Calculated properties

Crystal; Symmetry; Functional; Remark; Result
HfZrCN; P3m1, no. 156; PBE; -; lowest optical phonon at the zone centre (negative if imaginary) 156.5 cm⁻¹
ZrSnS₄; P2/m, no. 10; PBE+D3(BJ); -; lowest optical phonon at the zone centre (negative if imaginary) 39.85 cm⁻¹
TaNbN; P3m1, no. 156; PBEsol; -; lowest optical phonon at the zone centre (negative if imaginary) 134.7 cm⁻¹
Ge₂CO₂; I4̄m2, no. 119; PBE+D3; -; lowest optical phonon at the zone centre (negative if imaginary) 169.2 cm⁻¹
ordered Cd₀.₅Zn₀.₅Cl₂; C2/m, no. 12; MACE-MPA-0+D3(BJ) (machine-learned potential); -; lowest optical phonon at the zone centre (negative if imaginary) 52.45 cm⁻¹
ZnGeN2; R3m; PBEsol; -; lowest optical phonon at the zone centre (negative if imaginary) 118.5 cm⁻¹
As₄P₃Br₃; Cm, no. 8; PET-MAD-S 1.6+D3(BJ) (machine-learned potential); -; lowest optical phonon at the zone centre (negative if imaginary) 26.04 cm⁻¹
In2GaSb3; Imm2; PBE; -; lowest optical phonon at the zone centre (negative if imaginary) 37.05 cm⁻¹
LaYGeI2; R3m; PBE+D3(BJ); -; lowest optical phonon at the zone centre (negative if imaginary) 56.40 cm⁻¹
ordered InSe₀.₅S₀.₅; R3m, no. 160; PBE+D3(BJ); -; lowest optical phonon at the zone centre (negative if imaginary) 41.54 cm⁻¹
Cd5S2Se2Te; I-4m2; SevenNet-0 (machine-learned potential); -; lowest optical phonon at the zone centre (negative if imaginary) 29.54 cm⁻¹
MgLu; P6̄m2, no. 187; PET-MAD-S 1.6 (machine-learned potential); -; lowest optical phonon at the zone centre (negative if imaginary) 106.7 cm⁻¹
MgHf2N3I; P4/mmm; PET-OMat-S (machine-learned potential); -; lowest optical phonon at the zone centre (negative if imaginary) 39.32 cm⁻¹
Ni₂AuAlSb₂; R3m, no. 160; MACE-MPA-0 (machine-learned potential); -; lowest optical phonon at the zone centre (negative if imaginary) 58.15 cm⁻¹
ZrTi₅N₆; C2/m, no. 12; PET-OMat-S (machine-learned potential); -; lowest optical phonon at the zone centre (negative if imaginary) 141.5 cm⁻¹
YSc₂In₂N₅; Immm, no. 71; PET-OMAD-S (machine-learned potential); -; lowest optical phonon at the zone centre (negative if imaginary) 103.9 cm⁻¹
FeRu; P4/mmm, no. 123; PBEsol; doubtful; lowest optical phonon at the zone centre (negative if imaginary) 168.5 cm⁻¹
ordered AlP₀.₄As₀.₆; I4̄m2, no. 119; PBEsol; -; "lowest optical phonon at the zone centre (negative if imaginary) 74.65 cm⁻¹; mean electronic relative permittivity 9.035; long-wavelength refractive index (mean over directions) 3.006"
Sc₂TiSiO₇; Cm, no. 8; PBE; -; "lowest optical phonon at the zone centre (negative if imaginary) 143.3 cm⁻¹; mean electronic relative permittivity 4.103; long-wavelength refractive index (mean over directions) 2.026"
Ta₂VC₃; Immm, no. 71; PBEsol; -; lowest optical phonon at the zone centre (negative if imaginary) 144.5 cm⁻¹
WMoSi4; C2/m; PBEsol; -; lowest optical phonon at the zone centre (negative if imaginary) 163.5 cm⁻¹
GaAl₂As₂Sb; P3m1, no. 156; PBEsol; -; lowest optical phonon at the zone centre (negative if imaginary) 46.36 cm⁻¹
Cd2Hg3Se2Te3; Cm; MACE-MPA-0 (machine-learned potential); -; lowest optical phonon at the zone centre (negative if imaginary) 24.33 cm⁻¹
SnGeSiN₄; P2₁/m, no. 11; PET-OMat-S (machine-learned potential); -; lowest optical phonon at the zone centre (negative if imaginary) 91.24 cm⁻¹